1. monoclinic zirconium dioxide [P21/c], F-F pair (F_i–F_O), charge +1, spin 1/2, on the O site with 3 Zr at a mean 2.09 Å, about C1 symmetry, nucleus: Zr with 6 O at 2.05 to 2.29 Å and 2 F at 2.25 to 2.30 Å, 2.29 Å from the atom with the most spin: r2SCAN on HSE06 geometries (remark: the isotropic part lacks core polarization; in a test radical the isotropic part was over 25% off the all-electron value) ⁹¹Zr dipolar hyperfine term T (A∥ = a_iso + 2T) 0.37 MHz
2. silicon carbide [F-43m], substitutional Ge on the Si site at the Si-core 90° Shockley partial, Burgers vector 1/6⟨112⟩, line along ⟨110⟩, glide plane (111), core structure: glide set, with the double-period reconstruction, one defect per 12.3 Å of line: dielectric-dependent r2SCAN hybrid on r2SCAN geometries (remark: the same calculation in r2SCAN missed its lab check in Si) dislocation binding energy of the defect with charge 0, positive if attractive 0.29 eV
3. [Ag(C2H8N2)2]⁺ cation in water, roughly tetrahedral, singlet, ligand bound by 4 amine N; ligand, in any protonation state: ethylenediamine: B3LYP-D4/C-PCM with no outer waters minimum Ag–N(amine) bond distance 2.379 angstrom, longest Ag–N bond to the ligand's amino group 2.410 angstrom
4. a-Si3N4 with 4.3 NH2/nm² and 4.3 NH/nm², etch step (*N)2(*NH)Si(NH2) + HCl(g) → (*N)2SiCl(NH2)···*NH2 (HCl adding across the Si-N back bond (to *NH)), reactive Si, pre-reaction Si–N bond lengths 1.71, 1.71, 1.81, 1.85 Å, 1.16 nm² supercell: HSE06-D3(BJ)//r2SCAN+rVV10 (remark: not checked against measurements; its edge-sharing tetrahedra may be unusually reactive; one patch of a glass that a learned potential made; one site of one small amorphous model; other bonds change too; the surface is metastable, as it has a lower form) reaction energy from separated reactants to product -2.31 eV
5. In-Ga-Zn oxide (amorphous, 2:1:3 metal atomic ratio), Ga atom (bonded to 4 O; 2.48 Å from the defect) at interstitial H (charge -1; as H on metal; nearest metals Zn at 1.6 Å, Zn at 1.7 Å, Ga at 2.5 Å, Zn at 2.5 Å and Ga at 3.0 Å): r2SCAN (remark: such values missed their lab check; a learned potential made the glass; usually not the lowest form at this charge) ⁷¹Ga quadrupolar coupling constant C_Q 15.9 MHz, electric field gradient asymmetry parameter 0.55
6. H elimination from AlH3(N(CH3)3)* on Ir(111) precovered by 6.8 Cl/nm², yielding AlH2(N(CH3)3)* + H*, 1.03 nm² surface supercell: optB88-vdW//rev-vdW-DF2 (remark: the same calculation in rev-vdW-DF2 missed its lab check on clean surfaces' barriers; an adsorbed state may be short-lived; it may split as it lands; the saddle has no imaginary mode on a rigid slab) forward activation barrier from the adsorbed reactant 0.16 eV
7. supported rhenium cluster of 6 atoms on uncovered CoSi2(111) (Si-Co-Si trilayer-terminated), lowest-energy structure lying parallel to the surface: r2SCAN+rVV10 (remark: the flat form isn't level) shortest Re-Re distance in the cluster 2.49 angstrom, d_min to surface Si 2.38 angstrom, Bader charge transfer from the cluster to the support (positive when the cluster loses electrons) -1.14 e, ms of the cluster (Hirshfeld, net) 0.0 μB, cluster–substrate binding energy excluding the relaxation of the detached cluster (positive = bound) 21.79 eV
8. aminated monoclinic HfO2(001), with 3.8 bridging NH2 and 3.8 bridging OH per nm², after adding 3.8 HF per nm², one impact of a neutral 50 eV Ar atom, perpendicular incidence, path 0.12 Å from F lying 0.3 Å above the top and 1.94 Å from Hf lying 0.8 Å below the top, slab temperature 0 K: r2SCAN+rVV10 on r2SCAN geometries (remark: not checked against measurements; one trajectory, not a mean) net energy change of the relaxed slab plus any departed species at rest, relative to the pristine slab and the free projectile 3.15 eV
9. amorphous Ga-Zn mixed oxide with a molar Ga-to-Zn ratio of 2:1, Ga atom (bonded to 4 O at 1.81 to 1.86 Å), defect-free, melt-quenched sample 3: HSE06 on r2SCAN geometries (remark: such values missed their lab check; a learned potential made the glass) ⁷¹Ga quadrupolar coupling constant C_Q -10.4 MHz
10. gaseous Zr(NHMe)(NMe2)3, name: tris(dimethylamido)(methylamido)zirconium: binary-encounter-Bethe (BEB) theory on G0W0 levels//ωB97X-D3(BJ) (remark: not checked against measurements) total electron ionization (EI) cross-section maximum 38.3 Å², incident electron energy at maximum ionization cross section 72 eV
11. amorphous In-Ga-Zn oxide (In:Ga:Zn = 1:4:1), O atom (of a hydroxyl; neighbours Ga at 1.93 Å (which has 4 O), Zn at 1.95 Å (4 O); H at 0.981 Å; 0.98 Å from the defect) at an O vacancy holding two H (charge +2; as one H on metal and a hydroxyl; the missing O was bonded to 2 Ga and 1 Zn; nearest metals Ga at 1.9 Å, Ga at 2.2 Å, Zn at 2.6 Å, Ga at 3.0 Å and Ga at 3.6 Å): r2SCAN (remark: not checked against measurements; a learned potential made the glass; without the cell's charged background, about 0.2 eV higher per unit of positive charge; with the core hole its sign may differ) initial-state O 1s binding energy relative to the average for oxygen in the defect-free film 1.12 eV, initial-state O 1s core-level binding energy shift relative to the same atom in the defect-free structure 1.54 eV
12. In-Ga-Zn oxide (amorphous, 3:1:1 metal atomic ratio), O atom (bonded to 3 In and 1 Zn; 3.87 Å from the defect) at an O vacancy (charge 0; the missing O was bonded to 2 In and 2 Zn; nearest metals In at 1.6 Å, In at 1.8 Å, Zn at 2.3 Å, Zn at 2.5 Å and Zn at 3.2 Å): LAK on r2SCAN geometries (remark: such values missed their lab check; a learned potential made the glass; includes a lasting rearrangement of the glass) ¹⁷O quadrupolar coupling constant C_Q 1.61 MHz
13. bond scission in CH3OH* to give CH3* and OH* on Mo(110) with a pre-existing (CH3)3CN adlayer of density 2.9 nm⁻², 1.75 nm² surface supercell: rev-vdW-DF2 (remark: not checked against measurements) energy of reaction with all species adsorbed separately -2.11 eV
14. Pca2_1 Hf0.5Zr0.5O2:(Gd,Si) with 12.5% Gd and 6.25% Si on the cation sublattice and 3.12% charge-compensating V_O on the O sublattice, zero pressure, one Hf13Zr13Gd4Si2O62 SQS: HSE06 (remark: not checked against measurements; the polar phase is strongly distorted; a more distorted form of the stress-free polar phase is lower) bulk modulus (Voigt–Reuss–Hill average) 164 GPa, VRH shear modulus 83 GPa
15. wurtzite ZnO [P63mc], Pd on Zn's site, charge 0, spin 1, about Cs symmetry, nucleus: O with 4 Zn at 1.98 to 2.00 Å, 3.06 Å from the atom with the most spin: r2SCAN on HSE06 geometries ¹⁷O CQ 0.20 MHz, Voronoi atomic spin population ρ 0.018 electrons
16. alpha-quartz SiO2 [P3221], Mg on Si's site next to Sn on Si's site, charge -1, spin 1/2, about C1 symmetry, nucleus: O with 1 Si at 1.60 Å and 1 Mg at 1.91 Å, 2.31 Å from the atom with the most spin: DD-PBE0 on HSE06 geometries (remark: HSE06, which gave the structure, may spread the hole too far) ¹⁷O Fermi contact term -76.4 MHz, ¹⁷O dipolar hyperfine coupling T (A∥ = a_iso + 2T) -44.7 MHz, ¹⁷O CQ -3.72 MHz, Voronoi atomic spin population ρ 0.263 electrons
17. gaseous AsO(OH), name: hydroxooxoarsenic: G0W0@ωB97X-D3(BJ)//ωB97X-D3(BJ) binding energy of occupied level 1, counted from the highest, with levels of like energy grouped 10.9 eV, binding energy of occupied level 2, counted from the highest, with levels of like energy grouped 11.8 eV, binding energy of occupied level 3, counted from the highest, with levels of like energy grouped 12.4 eV, binding energy of occupied level 4, counted from the highest, with levels of like energy grouped 13.8 eV, binding energy of occupied level 5, counted from the highest, with levels of like energy grouped 14.3 eV, binding energy of occupied level 6, counted from the highest, with levels of like energy grouped 16.4 eV
18. reconstructed amorphous InGaZnO4 with OH, then OH replaced by F at 3.4 per nm², recoil ejection of InF from the surface, outward-normal kick to the whole InF group, 4 In-O and 1 In-F bonds to the surface, In 1.99 Å below the highest atom, 1.16 nm² cell, 0 K: HSE06 on r2SCAN geometries (remark: not checked against measurements; a learned potential made the glass) energy to remove a neutral InF fragment to infinity without any relaxation 8.35 eV
19. gallium(III) nitride, F-vacancy pair (F_i–V_Ga), total magnetic moment 2 μB for q = 0 and 1 μB for q = -1: HISS (remark: the same atoms are lower as another defect; the spin is unsure; such values missed their lab check) emission bandwidth at 0 K for electron capture by a center of charge 0 0.44 eV, PL FWHM (0 K, hole capture, initial charge -1) 0.43 eV
20. ligand redistribution YCl3(g) + SiH2Cl2(g) → YHCl2(g) + SiHCl3(g): ωB97M-V//ωB97X-D3(BJ) (remark: not checked against measurements) relative enthalpy ΔH of the singlet TS in step 1 of 2 at 298 K (separated reactants as zero) 36.8 kJ mol⁻¹
21. HCOOH* → HCOO* + H* on Ru(0001) with 1.3 hfac ligands per nm² preadsorbed, 1.59 nm² cell, hfac: hexafluoroacetylacetonate: harmonic transition-state theory on optB88-vdW//rev-vdW-DF2 (remark: the same calculation in rev-vdW-DF2 missed its lab check on clean surfaces' barriers) log10 of the backward rate constant in site⁻¹ s⁻¹ at 300 °C and unit coverages 1.7
22. HCl-adsorbed Si(100) (θ = 5.1 HCl/nm², clean starting surface: p(2×2), buckled dimers), removal of one surface atom as SiCl2(g), surface unit cell of 1.18 nm²: HSE06//r2SCAN+rVV10 (remark: not checked against measurements; a rebuilt layer, which a real surface needn't reach; an upper bound) E_removal (easiest site found, any ligands from the surface) 1.69 eV
23. Si2H6 adsorbed on bare InP(110), coverage 0.68 per nm², intact: r2SCAN+rVV10 (remark: this method missed its lab check) adsorption energy (negative if bound) -0.63 eV
24. an extra Ni atom in amorphous ZrSiO4, charge +2, Fermi level at mid-gap, mean over cells' lowest sites: DD-PBE0 on r2SCAN geometries (remark: not checked against measurements; a learned potential made the glass) E_sol (ref. free Ni atom) -4.42 eV